First-principles data

Formula, Symmetry, Functional, Result, experiment
PtSnTe, "P2₁3, No. 198", Boltzmann equation in the hybrid HSE06, "share of the lattice thermal conductivity that is tunnelling between modes at 300 K by the Boltzmann equation in HSE06 0.76 %; ratio of the best direction's lattice thermal conductivity to the worst's at 300 K by the Boltzmann equation in HSE06 1.00; lattice thermal conductivity in its worst direction at 300 K by the Boltzmann equation in HSE06 11.82 W/(m K); mean width of the phonons, as a share of their frequency, at 300 K by the Boltzmann equation in HSE06 0.32 %; mean lattice thermal conductivity in HSE06 at 300 K 11.82 W/(m K)", -
Na₂CdSnS₄, "I-4, No. 82", Boltzmann equation in the hybrid HSE06, "share of the lattice thermal conductivity that is tunnelling between modes at 300 K by the Boltzmann equation in HSE06 5.52 %; ratio of the best direction's lattice thermal conductivity to the worst's at 300 K by the Boltzmann equation in HSE06 1.06; lattice thermal conductivity in its worst direction at 300 K by the Boltzmann equation in HSE06 2.37 W/(m K); mean width of the phonons, as a share of their frequency, at 300 K by the Boltzmann equation in HSE06 3.08 %; mean lattice thermal conductivity in HSE06 at 300 K 2.42 W/(m K)", -
Mg₃TeO₆, "R-3, No. 148", Boltzmann equation in the hybrid HSE06, "share of the lattice thermal conductivity that is tunnelling between modes at 300 K by the Boltzmann equation in HSE06 8.33 %; ratio of the best direction's lattice thermal conductivity to the worst's at 300 K by the Boltzmann equation in HSE06 1.01; lattice thermal conductivity in its worst direction at 300 K by the Boltzmann equation in HSE06 7.44 W/(m K); mean width of the phonons, as a share of their frequency, at 300 K by the Boltzmann equation in HSE06 1.79 %; mean lattice thermal conductivity in HSE06 at 300 K 7.46 W/(m K)", -
Sr₃GaN₃, "P6₃/m, No. 176", Boltzmann equation in the hybrid HSE06, "share of the lattice thermal conductivity that is tunnelling between modes at 300 K by the Boltzmann equation in HSE06 4.65 %; ratio of the lattice thermal conductivity in HSE06 at 300 K in the best direction to that in the worst 1.54; lattice thermal conductivity in HSE06 at 300 K in the worst direction 4.10 W/(m K); mean width of the phonons, as a share of their frequency, in HSE06 at 300 K 2.4 %; mean lattice thermal conductivity at 300 K by the Boltzmann equation in HSE06 4.84 W/(m K)", -
La₃AlO₆, "Cmc2₁, No. 36", Boltzmann equation in the hybrid HSE06, "share of the lattice thermal conductivity that is tunnelling between modes at 300 K by the Boltzmann equation in HSE06 15.07 %; ratio of the best direction's lattice thermal conductivity to the worst's at 300 K by the Boltzmann equation in HSE06 2.02; lattice thermal conductivity in HSE06 at 300 K in the worst direction 1.84 W/(m K); mean width of the phonons, as a share of their frequency, at 300 K by the Boltzmann equation in HSE06 2.77 %; mean lattice thermal conductivity at 300 K by the Boltzmann equation in HSE06 2.68 W/(m K)", -
Sr2TaVO6, I4/m, Boltzmann equation in the hybrid HSE06, "share of the lattice thermal conductivity that is tunnelling between modes at 300 K by the Boltzmann equation in HSE06 11.07 %; mean width of the phonons, as a share of their frequency, in HSE06 at 300 K 2.8 %", -
AlVO₃, "R-3, No. 148", Boltzmann equation in the hybrid HSE06, "share of the lattice thermal conductivity that is tunnelling between modes at 300 K by the Boltzmann equation in HSE06 2.20 %; mean width of the phonons, as a share of their frequency, in HSE06 at 300 K 1.0 %", -
3R-YCuO₂, -, Boltzmann equation in the hybrid HSE06, "share of the lattice thermal conductivity that is tunnelling between modes at 300 K by the Boltzmann equation in HSE06 0.00 %; ratio of the lattice thermal conductivity in HSE06 at 300 K in the best direction to that in the worst 1.67; lattice thermal conductivity in HSE06 at 300 K in the worst direction 22.05 W/(m K); mean width of the phonons, as a share of their frequency, in HSE06 at 300 K 1.5 %", -
orthorhombic CaSnO₃, -, Boltzmann equation in the hybrid HSE06, "share of the lattice thermal conductivity that is tunnelling between modes at 300 K by the Boltzmann equation in HSE06 8.13 %; ratio of the lattice thermal conductivity in HSE06 at 300 K in the best direction to that in the worst 1.1; lattice thermal conductivity in HSE06 at 300 K in the worst direction 6.33 W/(m K); mean width of the phonons, as a share of their frequency, in HSE06 at 300 K 2.1 %; mean lattice thermal conductivity at 300 K by the Boltzmann equation in HSE06 6.70 W/(m K)", "thermal conductivity 0.03 W/(cm K) (337.4 K, specimen density 5.08 g/cm3, 0.57% water absorption, second run)"
ilmenite-type ZnTiO₃, -, Boltzmann equation in the hybrid HSE06, "share of the lattice thermal conductivity that is tunnelling between modes at 300 K by the Boltzmann equation in HSE06 10.88 %; ratio of the lattice thermal conductivity in HSE06 at 300 K in the best direction to that in the worst 1.29; lattice thermal conductivity in HSE06 at 300 K in the worst direction 4.62 W/(m K); mean width of the phonons, as a share of their frequency, in HSE06 at 300 K 3.5 %; mean lattice thermal conductivity at 300 K by the Boltzmann equation in HSE06 5.53 W/(m K)", -
ScAsTe, "Pnma, No. 62", Boltzmann equation in the hybrid HSE06, "share of the lattice thermal conductivity that is tunnelling between modes at 300 K by the Boltzmann equation in HSE06 3.23 %; ratio of the lattice thermal conductivity in HSE06 at 300 K in the best direction to that in the worst 1.59; lattice thermal conductivity in HSE06 at 300 K in the worst direction 4.07 W/(m K); mean width of the phonons, as a share of their frequency, in HSE06 at 300 K 1.0 %; mean lattice thermal conductivity at 300 K by the Boltzmann equation in HSE06 5.12 W/(m K)", -
Ga₃O₃N, "R-3m, No. 166", Boltzmann equation in the hybrid HSE06, "share of the lattice thermal conductivity that is tunnelling between modes at 300 K by the Boltzmann equation in HSE06 3.51 %; ratio of the best direction's lattice thermal conductivity to the worst's at 300 K by the Boltzmann equation in HSE06 1.02; lattice thermal conductivity in its worst direction at 300 K by the Boltzmann equation in HSE06 14.48 W/(m K); mean width of the phonons, as a share of their frequency, at 300 K by the Boltzmann equation in HSE06 2.07 %; mean lattice thermal conductivity at 300 K by the Boltzmann equation in HSE06 14.57 W/(m K); mean lattice thermal conductivity in HSE06 at 300 K in grains of 20 nm 4.13 W/(m K)", -
HgCrTeO₆, "C2/c, No. 15", Boltzmann equation in the hybrid HSE06, "share of the lattice thermal conductivity that is tunnelling between modes at 300 K by the Boltzmann equation in HSE06 4.47 %; mean width of the phonons, as a share of their frequency, at 300 K by the Boltzmann equation in HSE06 1.91 %", -
MgCr2S4, Fd-3m, Boltzmann equation in the hybrid HSE06, "share of the lattice thermal conductivity that is tunnelling between modes at 300 K by the Boltzmann equation in HSE06 1.99 %; mean width of the phonons, as a share of their frequency, at 300 K by the Boltzmann equation in HSE06 0.41 %", -
Mg₃HgTe₄, "P-43m, No. 215", Boltzmann equation in the hybrid HSE06, "share of the lattice thermal conductivity that is tunnelling between modes at 300 K by the Boltzmann equation in HSE06 2.88 %; ratio of the best direction's lattice thermal conductivity to the worst's at 300 K by the Boltzmann equation in HSE06 1.00; lattice thermal conductivity in its worst direction at 300 K by the Boltzmann equation in HSE06 3.01 W/(m K); mean width of the phonons, as a share of their frequency, at 300 K by the Boltzmann equation in HSE06 1.59 %; mean lattice thermal conductivity in HSE06 at 300 K 3.01 W/(m K)", -
GdCuS2, P21/c, Boltzmann equation in the hybrid HSE06, "share of the lattice thermal conductivity that is tunnelling between modes at 300 K by the Boltzmann equation in HSE06 13.66 %; mean width of the phonons, as a share of their frequency, at 300 K by the Boltzmann equation in HSE06 4.56 %", -